{"compound": "amorphous phase of In-Ga-Zn-O with 4:2:3 cation stoichiometry", "system": "15 O atoms (those within 4 Å of the defect) at an O vacancy holding one H (charge -1; as H on metal; the missing O was bonded to 1 In, 1 Ga and 2 Zn; nearest metals Zn at 1.6 Å, Ga at 1.7 Å, Zn at 2.0 Å, In at 2.6 Å and Zn at 3.2 Å)", "method": "r2SCAN", "remark": "not checked against measurements; a learned potential made the glass; it may ionize in a larger cell; metals trap two of the electrons, and in HSE06 such forms are almost never as stable as charge +1; without the cell's charged background, about 0.2 eV higher per unit of positive charge", "mean initial-state O 1s binding-energy shift (relative to the same atoms without the defect) [eV]": -0.11}